Simulation summary

With r²SCAN+rVV10, we obtain for monoclinic Ba2SrB2S6 [C2/m, #12] a computed bandgap of 2.43 eV.
With r2SCAN, we obtain for monoclinic Y3Au4Ge2 [C2/m, #12] a mean Bader charge on yttrium atoms of 1.82 e, a mean Bader charge on gold atoms of -1.11 e and a mean Bader charge on germanium atoms of -0.52 e.
With r2SCAN, we obtain for rhombohedral PtAu [R-3m, #166] a volume-normalised absorption cross-section of a small spherical particle in water over 400–700 nm of 18 μm²/μm³ and a volume-normalised absorption cross-section of a small spherical particle in water over 700–1350 nm of 4.0 μm²/μm³.
With HSE06, we obtain for rhombohedral NaScSeS [R3m, #160] a computed smallest valence-to-conduction band separation at the same k-point of 3.22 eV, a computed band gap in the presence of spin-orbit coupling of 2.22 eV and a computed min. direct gap (incl. SOC) of 3.10 eV.